NbV4W (F-43m) was studied in r2SCAN meta-GGA, where its volume per atom equals 14.6 A^3/atom.
TiNbMoCu (F-43m, no. 216) ((001) biaxial strain, ε = -1%) was studied in PET-MAD-S 1.6 (machine-learned potential), where its volume per atom equals 15.3 A^3/atom.
Within r2SCAN meta-GGA, Ca2Pd2Zn (Immm, no. 71) is found to have a volume per atom of 21.2 A^3/atom.
CdZnTe2 (R3m, no. 160) was studied in PBEsol+D3(BJ), where its volume per atom equals 29.9 A^3/atom.